Simulation summary

crystal, case, method, remark, result
clean Si(001)-2×1, "reaction SiH3CH3(g) → SiH2CH3* + H* (dissociative adsorption) at the two atoms of one dimer (bare Si and bare Si), 2.36 nm² cell", transition-state theory on r2SCAN+rVV10, this method missed its lab check on barriers, "base-10 logarithm of the per-site rate (s⁻¹, per free site) of barrier crossing from the gas at 1 Torr and 400 °C 3.5; base-10 logarithm of the per-site rate (s⁻¹, per free site) of barrier crossing from the gas at 1 Torr and 600 °C 3.2; base-10 logarithm of the per-site rate (s⁻¹, per free site) of barrier crossing from the gas at 1 Torr and 800 °C 3.0; base-10 logarithm of the per-site rate (s⁻¹, per free site) of barrier crossing from the gas at 1 Torr and 1000 °C 3.0; common logarithm of the rate constant in s⁻¹ for the adsorbed reactant to cross the barrier at 400 °C 10.0; common logarithm of the rate constant in s⁻¹ for the adsorbed reactant to cross the barrier at 600 °C 10.6"
"OH-terminated α-cristobalite SiO2(101), 4.9 single SiOH/nm²", "reaction O-H* + MoOCl4 → O-MoCl4(OH)* (addition across a double bond), surface cell area 1.63 nm²", transition-state theory on ωB97M-V//r2SCAN+rVV10, not checked against measurements; a higher saddle may lie on the way, "base-10 logarithm of the per-site rate (s⁻¹, per free site) of barrier crossing from the gas at 1 Torr and 100 °C -3.6; base-10 logarithm of the per-site rate (s⁻¹, per free site) of barrier crossing from the gas at 1 Torr and 200 °C -2.8; base-10 logarithm of the per-site rate (s⁻¹, per free site) of barrier crossing from the gas at 1 Torr and 300 °C -2.3; base-10 logarithm of the per-site rate (s⁻¹, per free site) of barrier crossing from the gas at 1 Torr and 400 °C -1.9; common logarithm of the rate constant in s⁻¹ for the adsorbed reactant to cross the barrier at 100 °C -3.2; common logarithm of the rate constant in s⁻¹ for the adsorbed reactant to cross the barrier at 200 °C 0.1"